Calculated properties

We ran DFT-r2SCAN on Pd6HfCa in P4/mmm and found that its nearest neighbours (Hf–Pd) is 2.78 Å, its nearest neighbours (Pd–Pd) is 2.78 Å and its nearest neighbours (Ca–Pd) is 2.85 Å.